First-principles data

Crystal	Space group	System	Method	Remark	Result
isolated neutral Y–Pb atom pair	-	lowest electronic state found, head-on collision, vs. center-of-mass energy	scalar-relativistic CCSD(T)	not checked against measurements	distance of closest approach r_0 at E = 300 eV 0.992 Å; distance of closest approach r_0 at E = 1000 eV 0.738 Å; distance of closest approach r_0 at E = 3000 eV 0.535 Å
the gas-phase dissociation Ta(NtBu)Br⁻ → Ta(NtBu) + Br⁻	-	-	ωB97M-V//ωB97X-D3(BJ)	not checked against measurements	energy change on dissociation at 0 K 2.39 eV
the reaction Ru(acac)2(CO)2* → Ru(CH3C(O)CHC(CH2)O)(acac)(CO)2* + H* on Ru(0001) precovered with 1.3 acac per nm²	-	1.59 nm² cell, acac: acetylacetonate	r2SCAN+rVV10//rev-vdW-DF2	the same calculation in rev-vdW-DF2 missed its lab check on clean surfaces' barriers; the barrier may be too high, as the path starts above the reactants' lowest state	E_TS − E_IS, with the adsorbed reactant as initial state 0.43 eV; change in apparent activation energy relative to the clean surface, both measured from the gas phase 0.53 eV
the gas-phase ligand exchange Ru(CH3)Cp(CO)2 + SiH2Cl2 → RuCpCl(CO)2 + SiH2ClCH3	-	-	ωB97X-D3(BJ)	-	reaction entropy change ΔS at 298 K and a pressure of 1 bar 9.9 J/(mol K); vibrational zero-point term in Δ_rH -1.7 kJ/mol
polar orthorhombic (Pca21) Hf0.5Zr0.5O2 with Al on 6.25% of the cation sites, Ce on 3.12% of the cation sites and compensating vacancies on 1.56% of the O sites	-	stress-free, one quasi-random Zr15Hf14Al2CeO63 cell, uniform polarization reversal through the tetragonal structure	PBEsol	the same calculation in r2SCAN+rVV10 missed its lab check; the tetragonal structure is distorted; real films switch at far lower fields	intrinsic E_c from the steepest slope of the path (forward) 10.8 MV/cm; intrinsic coercive field from max. dE/dP along the path, backward switching 9.0 MV/cm
gaseous Mo(SiMe3)F5	-	name: pentafluoro(trimethylsilyl)molybdenum	B2GP-PLYP-D3(BJ)//ωB97X-D3(BJ)	not checked against measurements; the neutral has a lower form	vertical IE 9.60 eV; adiabatic ionisation potential (AIP) for forming the rearranged cation 6.27 eV; vertical electron affinity 2.34 eV
O vacancy close to the SiO2/GaN interface for the two polar orientations of GaN	-	0.7 Å into the amorphous SiO2 from interface 1, the Ga face, (0001), of GaN against SiO2, total charge +1, reaction: H in the O vacancy → the vacancy + H on a nearby anion	HSE06 + transition-state theory with a kT/h prefactor	one path at one site in one model; not checked against measurements	log10 of the ZPE-corrected forward rate constant in s⁻¹ at 125 °C -15.1; log10 of the ZPE-corrected forward rate constant in s⁻¹ at 400 °C -3.4; log10 of the ZPE-corrected reverse rate constant in s⁻¹ at 125 °C -6.8; log10 of the ZPE-corrected reverse rate constant in s⁻¹ at 400 °C 1.5
4H-SiC	P63mc	Ru(C) defect, 2a site, CN = 4 (Si), d_avg = 1.89 Å	r2SCAN with HSE06 band edges	such peaks were too low in GaN	free-to-bound emission peak (radiative electron capture, initial q = +1) 1.57 eV
antipolar HfO2 (orthorhombic, Pbca, No. 61) with cation-site occupancies of 6.25% Gd and 3.12% Si and a compensating O-site vacancy fraction of 1.56%	-	0 GPa, Hf29Gd2SiO63 quasirandom supercell, single configuration	PBEsol	not checked against measurements; 4f levels left out	theoretical bandgap energy (counting any defect levels) 4.20 eV
InGaZnO4 (amorphous)	-	O atom (bonded to 2 In, 1 Ga and 1 Zn; 3.13 Å from the defect) at an O vacancy (charge 0; the missing O was bonded to 1 In, 1 Ga and 1 Zn; nearest metals Zn at 1.6 Å, Ga at 1.9 Å, In at 1.9 Å, Ga at 2.6 Å and Ga at 3.0 Å)	r2SCAN	such values missed their lab check; a learned potential made the glass	NQCC C_Q for ¹⁷O -1.61 MHz; EFG asymmetry parameter η 0.27
amorphous multicomponent oxide with In, Ga and Zn cations in a mole ratio of 5:1:3	-	O atom (bonded to 3 In; 3.00 Å from the defect) at an O vacancy (charge +2; the missing O was bonded to 3 In; nearest metals In at 2.3 Å, In at 2.6 Å, In at 2.6 Å, Zn at 2.9 Å and In at 2.9 Å)	HSE06 on r2SCAN geometries	such values missed their lab check; a learned potential made the glass	NQCC C_Q for ¹⁷O 3.76 MHz
amorphous Al2O3 bearing 7.2 OH groups per square nanometer	-	surface O atom (bonded to H and Al, and to Si of the adsorbate; donating an H bond to Cl; 0.5 Å below the adsorbate-free surface's top heavy atom) beside reacted SiMe2Cl2 (split into C2H6ClSi (on O) and Cl (with no bond to the surface)), adsorbed at a surface density of 0.90 × 10¹⁴ per cm²	r2SCAN+rVV10	one small patch, and a learned potential made the glass; the surface is metastable, as it has a lower form; other products may be lower	bonded O–H distance 1.01 Å; bonded O–Al distance 1.95 Å; distance from surface O to the bonded Si atom of the adsorbate 1.70 Å; H···Cl hydrogen-bond length (as donor) 1.97 Å
alpha-quartz SiO2	P3221	Nb(Si) defect, N↑ − N↓ equivalent to 0 μB at q = +1 and 1 μB at q = 0	HSE06	-	ΔQ (+1/0) 3.22 amu^½ Å; maximum atomic displacement between charge states +1 and 0 0.33 Å
gaseous GaMe(AsH3)	-	name: (arsine)(methyl)gallium	ωB97X-D3(BJ)	-	Ga–C interatomic distance 2.056 Å; Ga–As interatomic distance 3.130 Å; bond angle ∠(As–Ga–C) 77 deg
the transition state of the gas-phase ligand exchange TiF4 + SiH2I2 → TiF3I + SiH2FI	-	singlet path	ωB97X-D3(BJ)	-	absolute value of the imaginary frequency 139 cm⁻¹; q_Hirshfeld (first reactant fragment) -0.11 e
polar Pca2₁ Hf0.5Zr0.5O2 with cation-site V and anion-site N fractions of 6.25% and 3.12% respectively	-	no applied stress, random alloy modelled by one Hf15Zr15V2O62N2 SQS, single-domain, axis convention: 1 the longest axis, 3 parallel to P on the fluorite-referenced branch	LDA	not checked against measurements; functionals disagree widely	33 component of the piezoelectric strain tensor d -7.3 pm/V; effective piezoelectric coefficient d33,f of a clamped film along c -10.46 pm/V